Simulation summary

Q: What does scalar-relativistic r2SCAN give for the isolated neutral Nb–Ag diatomic system (lowest state found, referenced to the free atoms) (remark: not checked against measurements)?
A: The interatomic potential at 0.7 Å is 945.7 eV, the interatomic potential at 0.8 Å is 555.8 eV, the interatomic potential at 0.9 Å is 331.0 eV, the interatomic potential at 1 Å is 202.9 eV, the interatomic potential at 1.1 Å is 127.7 eV and the interatomic potential at 1.2 Å is 81.86 eV.

Q: What does RPBE//r2SCAN+rVV10 give for the reaction Si (adatom) + In (top layer) → Si (top layer) + In (adatom) (an adatom's exchange into the top layer) on unpassivated clean InAs(110) surface (1.57 nm² simulation cell) (remark: not checked against measurements)?
A: The activation energy is 0.21 eV and the reverse reaction barrier is 1.60 eV.